When the reaction Al(acac)I* → Al(acac)* + I* on Al/Cu-terminated θ-CuAl2(101) (acac: acetylacetonate) is calculated with rev-vdW-DF2, the Al-I distance in the transition state (breaking bond) is 3.22 Å, the magnitude of the transition state's imaginary frequency (rigid slab) is 33 cm-1, the net Bader charge on the adsorbate in the transition state is 0.28 e and the zero-point correction to the forward barrier is 0.01 eV.
When the reaction AlI3* → AlI2* + I* on Al/Rh-terminated RhAl(110) precovered with 11.9 F per nm² (1.01 nm² cell) is calculated with rev-vdW-DF2 (remark: the layer has a lower arrangement that the search missed; the saddle has no imaginary mode on a rigid slab; the surface itself rearranges; counts from the reactant's rearranged layer; may include a further rebuilding of the surface), the Al-I distance in the transition state (breaking bond) is 2.69 Å, the net Bader charge on the adsorbate in the transition state is 0.79 e and the zero-point correction to the forward barrier is -0.01 eV.